Within r2SCAN with semicore states, a Ga atom (bonded to 4 O at 1.79 to 1.92 Å) in amorphous In-Ga-Zn oxide (In:Ga:Zn = 2:1:1) (defect-free, quenched sample 2) (remark: such values missed their lab check; a learned potential made the glass) is found to have a NQCC C_Q for Ga-71 of 20.7 MHz.
Tricarbonyl(cycloheptatriene)molybdenum adsorbed on clean Mo(110) (1.12 nm² slab cell, gas phase at 10 Pa) was studied in transition-state theory on r2SCAN+rVV10 (remark: the adsorbed molecule has a nearly broken bond), where its base-10 logarithm of the equilibrium fractional coverage of the intact adsorbate at 250 °C, without reactions equals 0.0.
low-density a-InGaZnO₄ (5.24 g/cm³) with interstitial H (168-atom supercell, sample 8, E_F at the CBM, referenced to ½H₂) was studied in r²SCAN (remark: a learned potential made the glass; not checked against measurements; includes a lasting rearrangement of the glass), where its formation energy of the charge -1 defect at its most stable site as an OH group with two electrons trapped alongside equals 0.22 eV.
Within PBEsol, P21/c Hf₀.₂₅Zr₀.₇₅O₂ with 6.25% of the cations replaced by Sc, charge-balanced by O vacancies at 1.56% site concentration (zero pressure, one Zr₂₃Hf₇Sc₂O₆₃ SQS) is found to have a tr(ε^S)/3 (static, relative) of 19.8, a smallest principal component of the clamped static dielectric tensor of 16.5, a median principal value of the static relative permittivity tensor, constant strain of 20.5 and a largest principal low-frequency dielectric constant, clamped (fixed strain) of 22.3.
Within r2SCAN-D4//ωB97X-D3(BJ), the CH₂F⁻ + CHF₂ fragmentation channel in DEA to gaseous CH₂FCHF₂ (parent molecule: 1,1,2-trifluoroethane) (remark: not checked against measurements) is found to have a thermodynamic threshold (T = 0 K) of 3.64 eV.
Within ωB97M-V without VV10//ωB97X-D3(BJ), gaseous Ta(NEt2) (name: (diethylamido)tantalum) is found to have a μ of 1.69 D.
rupture of the Si–O bond of Si(OSiH₃)₂(OH)-OSiH₃ (a molecular model of SiO₂) by H₂PO₄⁻-assisted water attack in aqueous medium (plus 3 explicit H2O, etchant conc. 1 M, proceeding associatively) was studied in PBE0-D3(BJ)/SMD//B3LYP-D4 (remark: this method missed its lab check), where its Gibbs free energy of association of the separated reactants into the reactant complex at 25 °C equals 10.0 kJ mol⁻¹, its first transition-state free energy referenced to the reactants at infinite separation (silicon–oxygen bond formation, 25 °C) equals 62.2 kJ mol⁻¹, its Gibbs free energy of the first intermediate (adduct) relative to the separated reactants at 25 °C equals 56.0 kJ mol⁻¹, its Gibbs free energy of the second transition state (H transfer) relative to the separated reactants at 25 °C equals 54.3 kJ mol⁻¹, its G_rel of intermediate 2 (adduct, 25 °C, reference: reactants at infinite separation) equals 49.4 kJ mol⁻¹ and its Int3 adduct free energy vs. free reactants (25 °C) equals 58.8 kJ mol⁻¹.
Within r2SCAN ΔSCF on r2SCAN+rVV10 geometries, a surface W atom (bonded to 10 W, and to Cl and Mo of the adsorbate; level with the adsorbate-free surface's top heavy atom; one of 2 alike) beside intact adsorbed MoCl5 on clean W(110) (θ = 0.88 nm⁻²) (remark: its lab check passed, but had no case like this; may be in another magnetic state; at best metastable, as a reacted form is lower) is found to have a W 4f7/2 core-electron binding energy (CEBE) from E_F on a scale anchored to one measured line of 31.10 eV, a W 4f7/2 core-level shift with respect to the substrate line of -0.29 eV, an initial-state part of BE(W 4f7/2) − BE(substrate W 4f7/2) of -0.23 eV and a W 4f7/2 final-state shift vs. the substrate line of -0.06 eV.
the gas-phase ion-pair formation e⁻ + MgCl(OtBu) → MgCl⁻ + OtBu⁺ (rearranged) + e⁻ was studied in PBE0-D3(BJ)//ωB97X-D3(BJ) (remark: not checked against measurements), where its thermodynamic threshold (T = 0 K) equals 8.25 eV.
Within PBEsol + SOC + Landauer transport, the [11̄0]-tilt symmetric (118) grain boundary in WSi₂ (C11b structure) (remark: the same calculation in r2SCAN missed its lab check on pure metals' clean boundaries; sensitive to the cell, as the crystal has few channels; may not be converged) is found to have a specific resistance of 9.88 fΩ m², an average probability of electron reflection of 61.5 % and a Landauer–Büttiker conductance per unit area of 0.06230 ×10¹⁵ S/m².
An Au interstitial in monoclinic hafnium(IV) oxide in P2₁/c, no. 14 (N↑ − N↓ equivalent to 0 μB at q = +1 and 1 μB at q = 0) was studied in r²SCAN (remark: one charge is never the lowest (negative U); the host also self-traps holes; such barriers missed their lab check, and real ones can be far lower), where its E_b,p (classical, CC diagram, q = 0 before capture) equals 1.26 eV and its Marcus hole-capture barrier, q = 0 equals 0.97 eV.
Within ωB97M-V//ωB97X-D3(BJ), gaseous MoI3⁺ (cation of: molybdenum triiodide) is found to have a spin multiplicity of the ground state of 3.
the reaction SiCl* → Cl* + Si* on Si-terminated Mo₅Si₃(110) was studied in r2SCAN+rVV10//rev-vdW-DF2 (remark: not checked against measurements), where its surface reaction energy ΔE, each adsorbate in its own cell equals -0.13 eV.
Within DD-RSH-CAM, a H-on-N substitution in ScAl₇N₈ in Cm, no. 8 (ordered alloy, site 4b, coordination 3 Al + 1 Sc, mean host bond length 1.91 Å) (remark: a charge may not be stable) is found to have a zero-phonon line (ZPL) for hole capture at q = +1 of 3.43 eV, a Franck–Condon shift for hole capture at charge +1 of 1.35 eV, an avg. phonon energy (h⁺ capture at q = +1) of 72 meV, a Huang–Rhys factor (lower bound) for hole capture in the +1 charge state of 18.6, a classical hole capture barrier from the configuration coordinate diagram (initial charge +1) of 0.81 eV and an emission peak energy for radiative hole capture in charge state +1 of 2.08 eV.
LuIr3B2 in P6/mmm (r2SCAN structure) was studied in HSE06 + Boltzmann transport with a constant relaxation time (remark: the same calculation in r2SCAN missed its lab check on Hall coefficients for a constant mean free path; the mean Hall coefficient's sign depends on the scattering that is assumed; so anisotropic that a polycrystal's value can lie far from the mean), where its weak-field ordinary Hall coefficient at 295 K with the magnetic field along the a axis equals 4.66 ×10⁻¹⁰ m³/C, its initial slope dρ_H/dB of the ordinary Hall resistivity at 295 K for B ∥ c (negative if electron-like) equals -0.823 ×10⁻¹⁰ m³/C and its direction-averaged initial slope dρ_H/dB of the ordinary Hall resistivity at 295 K (negative if electron-like) equals 2.83 ×10⁻¹⁰ m³/C.
The complex formed by a F-on-O substitution and a Li-on-Ga substitution in beta-gallium sesquioxide (minimum-energy configuration at every charge state) was studied in r²SCAN (remark: not checked against measurements), where its relaxation volume in charge state +1 with the Fermi level at the valence band maximum equals 2.4 Å³ and its charge-state +1 relaxation volume, Fermi level pinned to the conduction band edge equals 9.7 Å³.